Relaxed structures from a DFT study of Ga on As's site near the interface of HfO2 on GaAs(110)

They can include metastable forms and reference structures, such as a clean host or a free molecule. Learned potentials proposed many of the starting structures, and made any amorphous part.

A periodic cell (As47Ga49H4Hf39O78, charge +2), relaxed in r2SCAN:
217
Lattice="11.3358 0 0 0 12.0234 0 -0.0142 0.5917 27.5038" pbc="T T T"
Ga 8.202 2.256 0.125
As 1.232 0.103 0.306
As 6.891 4.357 0.299
Ga 2.803 2.049 0.429
As 1.279 4.037 0.422
Ga 8.674 10.372 0.474
Ga 8.476 6.168 0.621
As 7.312 8.323 0.649
Ga 2.645 10.152 0.582
As 1.285 8.074 0.725
Ga 2.601 6.013 0.804
Ga 5.815 0.187 2.185
As 9.788 2.173 2.203
Ga 11.322 0.226 2.396
As 4.267 2.12 2.406
Ga 5.629 4.171 2.41
As 4.285 10.243 2.378
Ga 11.267 4.091 2.452
As 4.292 6.202 2.502
Ga 5.667 8.239 2.493
As 9.932 10.25 2.549
As 9.916 6.145 2.559
Ga 11.222 8.2 2.689
As 7.041 0.172 4.343
Ga 8.473 2.157 4.298
As 1.397 0.214 4.418
Ga 2.874 2.165 4.416
As 1.425 4.157 4.398
As 7.045 4.151 4.419
Ga 2.827 10.242 4.393
Ga 2.814 6.189 4.47
Ga 8.43 6.161 4.492
As 1.431 8.211 4.548
As 7.062 8.199 4.492
Ga 8.455 10.222 4.484
Ga 5.638 0.179 6.35
As 9.884 2.186 6.335
Ga 11.309 0.193 6.426
As 4.23 2.175 6.447
Ga 5.633 4.176 6.425
Ga 11.312 4.182 6.371
As 4.207 10.214 6.426
As 4.229 6.186 6.473
As 9.892 6.187 6.455
Ga 5.616 8.207 6.455
Ga 11.305 8.2 6.509
As 9.902 10.205 6.47
Ga 8.457 2.191 8.331
Ga 2.778 2.18 8.409
As 1.395 4.2 8.368
As 7.042 4.188 8.437
Ga 8.454 6.199 8.434
Ga 2.779 10.222 8.425
As 7.064 12.193 8.351
As 1.355 0.19 8.473
Ga 2.808 6.201 8.468
As 1.394 8.196 8.501
As 7.04 8.21 8.453
Ga 8.478 10.19 8.456
As 9.894 2.211 10.333
Ga 11.313 4.215 10.332
Ga 5.605 12.206 10.301
As 4.183 2.173 10.427
Ga 5.581 4.2 10.412
As 9.869 6.201 10.437
Ga 5.612 8.243 10.434
As 4.22 6.226 10.488
Ga 0 8.156 10.511
As 4.159 10.225 10.456
As 9.918 10.167 10.472
Ga 11.266 12.209 10.486
As 7.212 12.251 12.196
Ga 8.483 2.356 12.296
As 1.449 4.207 12.292
Ga 2.692 2.073 12.4
As 6.98 4.243 12.431
Ga 8.373 6.257 12.37
Ga 2.66 10.216 12.424
As 6.978 8.267 12.458
Ga 8.563 10.136 12.49
Ga 2.939 6.161 12.588
As 1.4 8.12 12.559
As 1.227 12.188 12.6
Ga 5.817 11.521 13.91
Ga 4.339 2.481 14.139
As 9.997 2.368 14.23
Ga 11.312 4.521 14.16
As 9.657 6.259 14.421
Ga 11.154 8.206 14.433
Ga 5.621 8.231 14.515
As 3.954 10.212 14.481
Ga 5.814 4.356 14.629
As 4.212 6.236 14.737
As 9.732 10.202 14.696
Ga 11.057 12.234 14.652
H 8.947 2.461 15.312
O 1.191 5.038 15.415
O 6.409 11.647 15.64
H 6.515 8.566 15.748
O 7.11 4.207 15.989
O 0.426 8.02 16.308
O 0.1 0.718 16.504
Hf 4.451 11.825 16.74
Hf 8.393 5.67 16.8
Hf 1.585 6.231 16.837
O 8.697 7.902 17.244
O 3.134 1.243 17.254
O 9.095 3.839 17.359
Hf 10.297 9.055 17.374
Hf 7.344 11.654 17.418
O 5.896 1.2 17.457
O 6.559 6.328 17.45
O 8.559 1.333 17.63
Hf 6.972 2.892 17.633
O 2.815 10.758 17.571
Hf 10.437 2.364 17.677
O 2.923 4.894 17.699
O 3.252 7.461 17.665
O 5.126 3.785 17.813
O 9.054 10.674 17.836
O 5.448 10.488 17.883
O 0.222 5.517 18.023
Hf 1.327 12.192 18.038
Hf 4.675 5.928 18.05
O 1.132 2.455 18.184
Hf 3.244 2.999 18.381
Hf 3.739 9.234 18.567
O 0.137 10.416 18.691
O 8.744 5.979 18.801
Hf 7.443 7.589 18.981
O 10.851 0.927 19.124
O 10.69 7.93 19.063
O 5.303 7.773 19.263
O 7.311 11.797 19.475
O 7.197 3.211 19.657
O 10.469 3.451 19.685
Hf 10.59 5.92 19.669
Hf 9.393 11.678 19.66
O 2.015 0.698 19.927
O 2.196 9.031 19.902
O 7.764 9.297 19.906
O 4.391 2.131 20.011
O 2.292 3.748 20.05
O 4.98 5.221 19.977
O 4.226 10.356 20.273
Hf 0.215 9.129 20.412
Hf 0.773 2.401 20.459
Hf 6.312 10.475 20.654
O 7.276 6.832 20.861
O 8.978 1.239 20.978
Hf 5.567 3.428 20.981
Hf 8.817 3.39 20.953
O 0.714 6.391 21.04
O 10.202 10.589 21.12
Hf 3.534 0.566 21.247
O 9.452 5.275 21.248
Hf 5.289 6.759 21.319
O 3.324 7.05 21.468
Hf 2.293 5.157 21.574
O 5.474 12.113 21.6
O 10.083 8.026 21.695
Hf 3.168 9.149 21.804
O 5.337 8.803 21.9
O 0.203 1.264 22.087
O 0.915 3.689 22.115
O 7.255 4.328 22.121
O 4.157 4.296 22.236
O 1.178 8.903 22.267
O 7.567 10.845 22.334
O 2.93 1.872 22.557
Hf 8.213 6.25 22.613
O 3.087 11.062 22.592
O 5.96 2.308 22.711
Hf 9.226 9.558 22.761
Hf 9.699 0.878 22.887
O 9.353 2.976 22.866
Hf 0.227 7.234 23.098
O 5.913 6.485 23.217
O 1.805 5.876 23.393
O 7.777 8.253 23.366
Hf 6.286 12.263 23.415
O 10.022 6.034 23.642
Hf 0.964 2.412 23.763
O 10.047 11.128 23.818
Hf 5.838 8.638 23.945
Hf 4.255 3.04 23.964
Hf 7.634 3.173 24.037
O 3.563 8.8 23.958
O 7.938 1.123 24.056
O 10.286 8.586 24.195
O 5.564 10.596 24.31
O 4.615 0.958 24.49
O 7.844 5.309 24.506
O 10.732 1.437 24.62
Hf 3.434 11.392 24.586
O 1.74 12.446 24.678
O 2.455 3.205 24.83
O 4.034 5.033 24.799
O 0.208 4.199 24.892
O 5.946 3.513 25.023
Hf 5.843 5.665 25.236
O 0.902 7.261 25.184
Hf 2.058 5.24 25.304
O 0.978 9.868 25.342
Hf 9.85 5.071 25.412
Hf -0.013 11.658 25.42
O 5.702 7.606 25.587
Hf 2.569 8.53 25.688
O 8.84 3.357 25.806
Hf 10.74 8.567 26.11
O 3.432 10.31 26.329
O 3.126 6.757 26.439
O 9.738 6.785 26.579
O 10.013 10.42 26.609
H 3.859 2.623 26.792
H 6.386 8.905 26.967
As 7.015 0.702 27.49

A periodic cell (As47Ga49H4Hf39O78, charge +3, net moment 1 μB), relaxed in r2SCAN:
217
Lattice="11.3358 0 0 0 12.0234 0 -0.0142 0.5917 27.5038" pbc="T T T"
Ga 8.204 2.262 0.098
As 1.243 0.103 0.307
As 6.9 4.364 0.295
Ga 2.823 2.03 0.421
As 1.322 4.03 0.439
Ga 8.689 10.36 0.459
Ga 8.494 6.165 0.617
As 7.325 8.318 0.644
Ga 2.655 10.148 0.574
As 1.296 8.078 0.729
Ga 2.619 6.018 0.797
Ga 5.83 0.184 2.175
As 9.796 2.178 2.195
Ga -0.001 0.226 2.389
As 4.282 2.128 2.412
Ga 11.283 4.087 2.439
Ga 5.644 4.173 2.397
As 4.295 10.251 2.374
As 4.306 6.215 2.505
Ga 5.685 8.243 2.485
As 9.94 10.258 2.545
As 9.93 6.147 2.56
Ga 11.234 8.198 2.682
As 7.048 0.191 4.34
Ga 8.487 2.166 4.285
As 1.402 0.229 4.418
Ga 2.882 2.172 4.411
As 1.429 4.172 4.399
As 7.049 4.17 4.419
Ga 2.84 10.249 4.385
Ga 2.824 6.196 4.462
Ga 8.444 6.169 4.487
As 7.07 8.215 4.49
Ga 8.468 10.227 4.476
As 1.435 8.229 4.551
Ga 5.646 0.193 6.345
As 9.882 2.211 6.333
Ga 11.315 0.207 6.423
As 4.23 2.196 6.448
Ga 5.639 4.189 6.422
Ga 11.317 4.199 6.368
As 4.21 10.237 6.422
As 4.229 6.209 6.472
As 9.892 6.21 6.459
Ga 5.623 8.222 6.452
Ga 11.31 8.215 6.508
As 9.9 10.231 6.469
Ga 8.455 2.211 8.33
As 7.058 0.197 8.351
Ga 2.78 2.2 8.411
As 1.391 4.224 8.368
As 7.037 4.215 8.438
Ga 8.45 6.222 8.435
Ga 2.782 10.241 8.423
As 1.353 0.216 8.471
Ga 2.809 6.22 8.466
As 1.392 8.222 8.501
As 7.035 8.237 8.452
Ga 8.477 10.212 8.456
As 9.887 2.237 10.33
Ga 11.3 4.242 10.325
Ga 5.601 12.229 10.306
As 4.175 2.199 10.432
Ga 5.574 4.222 10.415
As 9.859 6.23 10.434
Ga 5.608 8.267 10.435
As 4.215 6.253 10.486
Ga -0.003 8.179 10.511
As 9.917 10.191 10.463
As 4.154 10.252 10.454
Ga 11.263 12.231 10.487
As 7.212 12.268 12.191
Ga 8.477 2.374 12.298
As 1.431 4.242 12.279
Ga 2.667 2.111 12.397
As 6.976 4.265 12.427
Ga 8.365 6.281 12.371
Ga 2.653 10.244 12.423
As 6.973 8.293 12.455
Ga 8.566 10.159 12.483
Ga 2.927 6.189 12.583
As 1.392 8.15 12.555
As 1.218 12.216 12.599
Ga 5.832 11.509 13.905
Ga 4.288 2.567 14.144
As 9.992 2.392 14.225
Ga 11.302 4.546 14.156
As 9.649 6.284 14.416
Ga 11.146 8.229 14.433
Ga 5.609 8.252 14.511
As 3.947 10.237 14.477
Ga 5.821 4.393 14.628
As 4.202 6.258 14.729
As 9.72 10.224 14.69
Ga 11.045 12.255 14.656
H 8.94 2.492 15.304
O 1.193 5.06 15.4
O 6.401 11.666 15.636
H 6.505 8.58 15.744
O 7.109 4.223 15.981
O 0.422 8.039 16.299
O 0.097 0.735 16.498
Hf 4.452 11.839 16.744
Hf 8.392 5.689 16.8
Hf 1.582 6.245 16.832
O 3.133 1.259 17.246
O 8.696 7.915 17.239
O 9.089 3.854 17.357
O 6.556 6.342 17.447
Hf 10.296 9.067 17.375
Hf 7.348 11.671 17.414
O 5.895 1.214 17.456
O 8.559 1.35 17.619
Hf 6.971 2.907 17.629
O 2.814 10.772 17.569
Hf 10.436 2.383 17.677
O 2.92 4.908 17.69
O 3.251 7.473 17.658
O 5.125 3.8 17.808
O 9.056 10.688 17.828
O 5.449 10.502 17.885
O 0.214 5.528 18.01
Hf 4.673 5.94 18.05
Hf 1.326 12.208 18.033
O 1.132 2.468 18.18
Hf 3.242 3.013 18.376
Hf 3.736 9.247 18.563
O 0.133 10.432 18.693
O 8.744 5.996 18.798
Hf 7.441 7.605 18.977
O 10.85 0.942 19.12
O 10.694 7.942 19.059
O 5.3 7.786 19.261
O 7.317 11.812 19.469
O 7.196 3.222 19.653
O 10.47 3.465 19.681
Hf 10.591 5.93 19.663
Hf 9.398 11.687 19.656
O 2.014 0.712 19.923
O 2.195 9.041 19.899
O 7.766 9.312 19.901
O 4.387 2.143 20.007
O 2.288 3.762 20.045
O 4.975 5.233 19.975
O 4.222 10.372 20.27
Hf 0.215 9.142 20.41
Hf 0.773 2.412 20.457
Hf 6.31 10.49 20.642
Hf 8.817 3.4 20.947
O 7.275 6.845 20.856
O 8.982 1.25 20.976
Hf 5.566 3.439 20.974
O 0.713 6.399 21.037
O 10.203 10.601 21.121
Hf 3.534 0.575 21.242
O 9.452 5.285 21.241
Hf 5.287 6.774 21.312
O 3.323 7.062 21.468
Hf 2.295 5.166 21.569
O 5.477 12.128 21.591
O 10.084 8.037 21.692
Hf 3.168 9.161 21.798
O 5.337 8.817 21.895
O 0.207 1.273 22.087
O 0.921 3.697 22.118
O 7.254 4.339 22.115
O 4.156 4.302 22.234
O 1.178 8.915 22.266
O 7.565 10.853 22.329
O 2.933 1.877 22.561
Hf 8.215 6.26 22.602
O 3.092 11.073 22.592
O 5.965 2.319 22.709
Hf 9.225 9.569 22.755
Hf 9.702 0.892 22.883
O 9.354 2.988 22.864
Hf 0.23 7.243 23.088
O 5.912 6.497 23.212
O 1.805 5.886 23.39
O 7.779 8.261 23.361
Hf 6.291 12.272 23.405
O 10.025 6.043 23.633
Hf 0.973 2.416 23.76
O 10.051 11.137 23.816
Hf 5.844 8.652 23.936
Hf 4.256 3.048 23.959
Hf 7.625 3.182 24.02
O 3.567 8.81 23.953
O 7.939 1.133 24.053
O 10.285 8.593 24.193
O 5.568 10.607 24.309
O 4.623 0.968 24.489
O 7.844 5.316 24.497
O 10.739 1.446 24.62
Hf 3.445 11.403 24.582
O 1.745 12.45 24.681
O 2.459 3.211 24.838
O 4.033 5.046 24.79
O 0.212 4.211 24.904
O 5.945 3.527 25.023
Hf 5.842 5.68 25.217
O 0.907 7.269 25.183
Hf 2.06 5.249 25.295
O 0.982 9.87 25.345
Hf 9.845 5.078 25.396
Hf -0.01 11.663 25.408
O 5.703 7.619 25.582
Hf 2.578 8.537 25.675
O 8.837 3.362 25.801
Hf 10.749 8.568 26.099
O 3.436 10.315 26.328
O 3.13 6.766 26.439
O 9.75 6.779 26.581
O 10.021 10.424 26.609
H 3.89 2.596 26.797
H 6.405 8.874 26.957
As 7.032 0.702 27.496

A periodic cell (As47Ga49H4Hf39O78, charge +4), relaxed in r2SCAN:
217
Lattice="11.3358 0 0 0 12.0234 0 -0.0142 0.5917 27.5038" pbc="T T T"
As 7.064 0.084 0.009
Ga 8.204 2.242 0.082
As 1.254 0.074 0.315
As 6.908 4.344 0.299
Ga 2.842 1.98 0.417
As 1.366 3.993 0.467
Ga 8.702 10.319 0.453
Ga 8.509 6.134 0.62
As 7.334 8.284 0.647
Ga 2.665 10.116 0.574
As 1.306 8.053 0.741
Ga 2.636 5.996 0.798
Ga 5.839 0.154 2.173
As 9.801 2.154 2.196
Ga 0.008 0.198 2.389
As 4.294 2.109 2.426
Ga 5.657 4.149 2.393
Ga 11.293 4.056 2.434
As 4.303 10.229 2.379
As 4.317 6.199 2.517
Ga 5.699 8.22 2.485
As 9.946 10.237 2.549
As 9.942 6.121 2.569
Ga 11.244 8.169 2.682
As 7.052 0.182 4.345
Ga 8.495 2.149 4.279
As 1.405 0.213 4.425
Ga 2.884 2.153 4.412
As 1.431 4.159 4.409
As 7.052 4.161 4.428
Ga 2.849 10.228 4.384
Ga 2.829 6.177 4.463
Ga 8.454 6.151 4.489
As 7.076 8.202 4.497
Ga 8.475 10.207 4.474
As 1.437 8.218 4.56
Ga 5.647 0.182 6.346
As 9.878 2.206 6.339
Ga 11.316 0.194 6.423
Ga 5.64 4.175 6.426
Ga 11.315 4.19 6.37
As 4.209 10.23 6.426
As 4.227 2.189 6.455
As 4.228 6.204 6.479
As 9.889 6.205 6.47
Ga 5.628 8.209 6.455
Ga 11.31 8.204 6.513
As 9.895 10.228 6.475
Ga 8.449 2.203 8.334
As 7.048 0.197 8.356
Ga 2.774 2.195 8.414
As 1.384 4.223 8.374
As 7.029 4.214 8.447
Ga 8.444 6.218 8.442
Ga 2.781 10.233 8.426
As 1.346 0.215 8.476
Ga 2.805 6.215 8.469
As 1.385 8.221 8.508
As 7.028 8.238 8.459
Ga 8.472 10.209 8.462
As 9.876 2.237 10.332
Ga 11.283 4.244 10.324
Ga 5.592 12.228 10.315
As 4.162 2.2 10.441
Ga 5.563 4.22 10.422
As 9.845 6.233 10.44
Ga 5.6 8.265 10.443
As 4.205 6.256 10.489
Ga 11.325 8.179 10.518
As 9.91 10.192 10.464
As 4.144 10.254 10.458
Ga 11.257 12.228 10.492
As 7.205 12.264 12.192
Ga 8.469 2.368 12.305
As 1.41 4.253 12.274
Ga 2.64 2.126 12.392
As 6.968 4.262 12.429
Ga 8.354 6.281 12.378
Ga 2.641 10.247 12.428
As 6.963 8.295 12.461
Ga 8.562 10.158 12.488
Ga 2.911 6.193 12.584
As 1.379 8.156 12.559
As 1.208 12.222 12.607
Ga 5.834 11.492 13.909
Ga 4.249 2.612 14.147
As 9.981 2.391 14.226
Ga 11.287 4.546 14.159
As 9.636 6.284 14.419
Ga 11.135 8.227 14.44
Ga 5.592 8.252 14.513
As 3.937 10.237 14.477
Ga 5.823 4.408 14.631
As 4.186 6.255 14.728
As 9.705 10.221 14.692
Ga 11.028 12.252 14.667
H 8.928 2.502 15.301
O 1.189 5.057 15.392
O 6.39 11.654 15.641
H 6.485 8.569 15.75
O 7.103 4.212 15.978
O 0.416 8.031 16.298
O 0.09 0.728 16.5
Hf 8.387 5.68 16.806
Hf 1.577 6.233 16.835
Hf 4.45 11.827 16.756
O 3.128 1.246 17.249
O 8.692 7.902 17.241
O 9.08 3.844 17.36
Hf 10.294 9.052 17.385
Hf 7.351 11.663 17.416
O 5.891 1.202 17.463
O 6.55 6.328 17.45
O 8.555 1.34 17.612
Hf 6.967 2.895 17.632
O 2.809 10.759 17.574
Hf 10.431 2.374 17.684
O 2.914 4.894 17.689
O 3.248 7.459 17.659
O 5.12 3.789 17.81
O 9.055 10.675 17.828
O 5.447 10.489 17.895
O 0.204 5.511 18.004
Hf 1.322 12.198 18.036
Hf 4.668 5.925 18.058
O 1.128 2.453 18.183
Hf 3.237 2.999 18.379
Hf 3.73 9.233 18.566
O 0.125 10.42 18.702
O 8.741 5.985 18.803
Hf 7.437 7.593 18.981
O 10.845 0.929 19.123
O 10.695 7.925 19.062
O 5.295 7.771 19.267
O 7.32 11.8 19.47
O 7.193 3.206 19.655
O 10.468 3.451 19.684
Hf 10.589 5.912 19.664
Hf 9.401 11.667 19.66
O 2.01 0.697 19.927
O 2.192 9.024 19.904
O 7.767 9.299 19.904
O 4.381 2.128 20.012
O 2.282 3.747 20.047
O 4.966 5.217 19.981
O 4.216 10.36 20.274
Hf 0.213 9.126 20.416
Hf 0.77 2.395 20.462
Hf 6.307 10.478 20.637
Hf 8.814 3.382 20.95
O 7.273 6.83 20.859
O 8.985 1.233 20.981
Hf 5.561 3.423 20.976
O 0.71 6.379 21.042
O 10.202 10.584 21.129
Hf 3.532 0.556 21.244
O 9.449 5.267 21.242
Hf 5.284 6.762 21.312
O 3.32 7.046 21.475
Hf 2.296 5.147 21.571
O 5.477 12.115 21.59
O 10.082 8.019 21.696
Hf 3.166 9.145 21.8
O 5.336 8.804 21.897
O 0.209 1.254 22.094
O 0.925 3.676 22.128
O 7.252 4.322 22.116
O 4.152 4.278 22.239
O 1.177 8.899 22.272
O 7.563 10.834 22.33
O 2.934 1.854 22.572
Hf 8.215 6.242 22.599
O 3.095 11.056 22.6
O 5.967 2.303 22.714
Hf 9.223 9.552 22.757
Hf 9.703 0.877 22.888
O 9.352 2.972 22.869
Hf 0.231 7.223 23.085
O 5.909 6.481 23.214
O 1.804 5.866 23.394
O 7.78 8.242 23.364
Hf 6.294 12.252 23.404
O 10.027 6.023 23.632
Hf 0.981 2.391 23.766
O 10.052 11.119 23.821
Hf 5.848 8.639 23.935
Hf 4.255 3.028 23.963
Hf 7.616 3.163 24.013
O 3.571 8.792 23.955
O 7.939 1.115 24.059
O 10.282 8.572 24.198
O 5.571 10.591 24.315
O 4.63 0.95 24.497
O 7.842 5.297 24.495
O 10.744 1.427 24.627
Hf 3.453 11.385 24.585
O 1.748 12.426 24.691
O 4.03 5.029 24.789
O 2.463 3.188 24.855
O 0.216 4.196 24.927
O 5.944 3.513 25.03
Hf 5.84 5.667 25.206
O 0.911 7.247 25.191
Hf 2.061 5.23 25.295
Hf 9.84 5.058 25.388
O 0.986 9.844 25.355
Hf -0.009 11.64 25.403
O 5.704 7.605 25.584
Hf 2.586 8.517 25.671
O 8.834 3.341 25.804
Hf 10.758 8.54 26.095
O 3.441 10.292 26.334
O 3.135 6.747 26.447
O 9.761 6.747 26.59
O 10.028 10.399 26.616
H 3.924 2.538 26.812
H 6.419 8.816 26.955

A periodic cell (As47Ga49H4Hf39O78, charge +4), relaxed in r2SCAN:
217
Lattice="11.3358 0 0 0 12.0234 0 -0.0142 0.5917 27.5038" pbc="T T T"
As 7.059 0.099 0.005
Ga 8.2 2.256 0.078
As 1.253 0.09 0.312
As 6.907 4.359 0.296
Ga 2.838 1.999 0.415
As 1.364 4.011 0.461
Ga 8.699 10.339 0.454
Ga 8.507 6.15 0.615
As 7.334 8.301 0.642
Ga 2.662 10.13 0.571
As 1.303 8.067 0.737
Ga 2.636 6.012 0.797
Ga 5.839 0.174 2.174
As 9.801 2.172 2.193
Ga 0.007 0.218 2.386
As 4.297 2.127 2.421
Ga 11.293 4.075 2.429
Ga 5.659 4.169 2.391
As 4.304 10.246 2.374
As 4.321 6.217 2.51
Ga 5.702 8.24 2.481
As 9.947 10.256 2.549
As 9.945 6.141 2.561
Ga 11.246 8.192 2.682
As 7.054 0.2 4.345
Ga 8.496 2.168 4.275
As 1.41 0.233 4.422
Ga 2.887 2.174 4.405
As 1.439 4.18 4.401
As 7.057 4.181 4.422
Ga 2.854 10.249 4.379
Ga 2.838 6.2 4.46
Ga 8.459 6.173 4.482
As 7.082 8.223 4.492
Ga 8.479 10.23 4.478
As 1.444 8.237 4.556
Ga 5.654 0.203 6.35
As 9.888 2.225 6.33
Ga 11.323 0.215 6.42
Ga 5.648 4.201 6.419
Ga 11.322 4.211 6.357
As 4.213 10.252 6.423
As 4.234 2.213 6.451
As 4.238 6.231 6.476
As 9.901 6.229 6.46
Ga 5.639 8.239 6.451
Ga 11.323 8.228 6.513
As 9.907 10.247 6.476
Ga 8.463 2.22 8.324
As 7.059 0.218 8.361
Ga 2.775 2.212 8.401
As 1.398 4.249 8.361
As 7.048 4.237 8.433
Ga 8.446 6.252 8.421
Ga 2.797 10.252 8.43
As 1.36 0.232 8.474
Ga 2.816 6.241 8.463
As 1.391 8.244 8.515
As 7.043 8.275 8.455
Ga 8.502 10.243 8.476
As 9.91 2.256 10.311
Ga 11.281 4.278 10.291
Ga 5.616 12.244 10.332
As 4.171 2.22 10.43
Ga 5.555 4.238 10.379
As 9.847 6.261 10.418
Ga 5.615 8.298 10.434
Ga 11.307 0.238 10.514
As 4.223 6.284 10.478
Ga -0.002 8.208 10.532
As 9.931 10.237 10.496
As 4.154 10.281 10.464
As 7.215 12.238 12.22
Ga 8.511 2.297 12.281
As 1.371 4.351 12.252
Ga 2.66 2.329 12.387
As 7 4.2 12.363
Ga 8.361 6.289 12.367
As 6.975 8.296 12.45
Ga 8.57 10.158 12.53
Ga 2.68 10.292 12.459
As 1.294 0.291 12.641
Ga 2.923 6.237 12.561
As 1.402 8.203 12.565
Ga 4.399 2.049 14.078
Ga 5.771 11.902 14.061
As 9.999 2.407 14.217
Ga 11.275 4.58 14.163
As 9.624 6.314 14.417
Ga 11.156 8.245 14.444
As 4.029 10.241 14.449
Ga 5.936 4.651 14.491
Ga 5.629 8.307 14.503
As 4.182 6.257 14.711
As 9.753 10.241 14.699
Ga 11.069 12.277 14.666
H 8.934 2.509 15.282
O 1.188 5.127 15.369
O 6.487 11.448 15.688
H 6.53 8.465 15.758
O 7.07 4.224 15.902
O 0.408 8.039 16.306
O 0.088 0.746 16.505
Hf 4.451 11.82 16.733
Hf 8.377 5.699 16.802
Hf 1.55 6.248 16.857
O 8.684 7.904 17.241
O 3.131 1.239 17.254
O 9.04 3.849 17.332
O 5.916 1.216 17.384
O 6.54 6.312 17.443
Hf 10.282 9.065 17.388
Hf 7.345 11.667 17.448
O 8.563 1.353 17.64
Hf 6.958 2.915 17.602
O 3.235 7.467 17.646
O 2.802 10.76 17.561
Hf 10.418 2.386 17.689
O 2.896 4.904 17.693
O 5.106 3.788 17.781
O 9.059 10.684 17.846
O 5.428 10.516 17.943
O 0.165 5.498 17.991
Hf 1.323 12.203 18.035
Hf 4.651 5.929 18.05
O 1.126 2.463 18.181
Hf 3.225 3.001 18.372
Hf 3.717 9.243 18.566
O 0.129 10.426 18.702
O 8.727 5.987 18.799
Hf 7.417 7.593 18.982
O 10.849 0.943 19.127
O 10.691 7.928 19.059
O 5.28 7.766 19.257
O 7.32 11.814 19.507
O 7.179 3.212 19.636
O 10.454 3.46 19.673
Hf 10.574 5.919 19.665
Hf 9.4 11.688 19.667
O 2.002 0.704 19.927
O 2.183 9.02 19.901
O 7.742 9.298 19.893
O 4.374 2.127 19.997
O 2.276 3.749 20.048
O 4.959 5.215 19.966
O 4.192 10.363 20.286
Hf 0.206 9.133 20.412
Hf 0.761 2.401 20.459
Hf 6.29 10.482 20.633
Hf 8.798 3.39 20.942
O 7.258 6.832 20.856
O 8.984 1.252 20.986
Hf 5.553 3.422 20.963
O 0.701 6.385 21.035
O 10.193 10.591 21.128
Hf 3.52 0.558 21.245
O 9.439 5.274 21.238
Hf 5.269 6.751 21.315
O 3.309 7.048 21.469
Hf 2.284 5.152 21.568
O 5.464 12.12 21.591
O 10.072 8.026 21.693
Hf 3.158 9.149 21.801
O 5.325 8.799 21.891
O 0.205 1.262 22.095
O 0.912 3.685 22.125
O 7.239 4.329 22.106
O 4.152 4.296 22.228
O 1.167 8.906 22.27
O 7.547 10.832 22.333
O 2.929 1.867 22.567
Hf 8.205 6.252 22.598
O 3.08 11.062 22.603
O 5.96 2.31 22.708
Hf 9.215 9.563 22.757
Hf 9.698 0.893 22.893
O 9.342 2.988 22.866
Hf 0.222 7.232 23.084
O 5.903 6.487 23.214
O 1.794 5.874 23.391
O 7.775 8.247 23.36
Hf 6.286 12.258 23.401
O 10.018 6.031 23.628
Hf 0.976 2.402 23.765
O 10.044 11.131 23.821
Hf 5.842 8.647 23.928
Hf 4.25 3.041 23.955
Hf 7.607 3.173 24.008
O 3.564 8.792 23.951
O 7.93 1.125 24.056
O 10.276 8.583 24.197
O 5.557 10.599 24.312
O 4.623 0.962 24.494
O 7.834 5.305 24.49
O 10.738 1.441 24.628
Hf 3.445 11.4 24.585
O 1.74 12.442 24.69
O 4.024 5.043 24.781
O 2.459 3.201 24.851
O 0.21 4.206 24.925
O 5.935 3.523 25.026
Hf 5.833 5.678 25.206
O 0.906 7.26 25.187
Hf 2.056 5.242 25.293
Hf 9.833 5.067 25.384
O 0.981 9.858 25.351
Hf 11.321 11.651 25.403
O 5.702 7.617 25.58
Hf 2.581 8.528 25.668
O 8.827 3.351 25.799
Hf 10.754 8.553 26.094
O 3.436 10.303 26.33
O 3.132 6.758 26.443
O 9.757 6.758 26.584
O 10.026 10.412 26.616
H 3.923 2.553 26.812
H 6.416 8.838 26.953
